Calculated properties

Compound  Symmetry  System  Theory  Result
orthorhombic Pb2Cd3S4Se  Imm2  lattice fixed to that of Pb2Zn3S4Se  GGA-PBEsol  mean NN distance 2.502 Å; mean Cd-site bond distance (CN = 4) 2.431 Å
Ni15Al4Ge  P4/mmm  +2.25% shear strain between [110] and [001]  GGA-PBEsol  mean NN distance 2.467 Å; shortest Al–X distance (X in the first shell) 2.466 Å; longest Al–neighbour distance in the first coordination sphere 2.518 Å
FePt2Ni5  P4/mmm  +1.5% biaxial strain in the (001) plane, other dimensions held  GGA-PBEsol  mean NN distance 2.570 Å; shortest Ni–X distance (X in the first shell) 2.567 Å; longest Ni–neighbour distance in the first coordination sphere 2.603 Å
tetragonal PtIn2  I4/mcm  lattice fixed to that of PtTl2  GGA-PBE  mean NN distance 2.934 Å; mean In-site bond distance (CN = 15) 3.424 Å
MgHgSeTe  P3m1  on the lattice of CdHgSeTe  GGA-PBEsol  mean NN distance 2.670 Å; mean Mg-site bond distance (CN = 4) 2.729 Å
HgZnSeTe  R3m  -3% uniaxial strain along [0001], other dimensions held  GGA-PBE  mean NN distance 2.561 Å; shortest Hg–X distance (X in the first shell) 2.695 Å; longest Hg–neighbour distance in the first coordination sphere 2.807 Å
orthorhombic NbW2Mo  Imm2  +3.6% [001]/[100] shear strain  GGA-PBE  mean NN distance 2.713 Å; shortest W–X distance (X in the first shell) 2.705 Å; longest W–neighbour distance in the first coordination sphere 2.844 Å
hexagonal ZrMoSe4  P-6m2  lattice fixed to that of ZrMoS4  rev-vdW-DF2  mean NN distance 2.582 Å; mean Se-site bond distance (CN = 3) 2.582 Å
rhombohedral In4Ga3As7  R3m  lattice fixed to that of In4Ga3Sb7  GGA-PBE  mean NN distance 2.749 Å; mean As-site bond distance (CN = 4) 2.800 Å
tetragonal Zr2HfCN2  I4/mmm  lattice fixed to that of Ti2HfCN2  GGA-PBE  mean NN distance 2.164 Å; mean Zr-site bond distance (CN = 6) 2.203 Å
perovskite potassium metatantalate  -  -3.6% (001) biaxial strain, out-of-plane dimension fixed  GGA-PBEsol  mean NN distance 2.097 Å; shortest Ta–X distance (X in the first shell) 1.923 Å; longest Ta–neighbour distance in the first coordination sphere 1.995 Å
orthorhombic ordered Mg0.625Cd0.375Se  P222  lattice fixed to that of Mg5Cd3S8  GGA-PBEsol  mean NN distance 2.458 Å; mean Se-site bond distance (CN = 4) 2.475 Å